Simulation summary

According to DD-PBE0 on HSE06 geometries, the In$_{Ga}$-Fe$_{Ga}$ complex in gallium mononitride (charge +1, spin 2, about Cs symmetry, nucleus: Ga with 4 N at 1.93 to 1.96 Å, 3.22 Å from the atom with the most spin, mean of 2 alike) (remark: the isotropic part lacks core polarization) has a Fermi contact term for ⁶⁹Ga of 11.5 MHz and an anisotropic part (A∥ − a$_{iso}$)/2 of the ⁶⁹Ga hyperfine interaction of 1.51 MHz.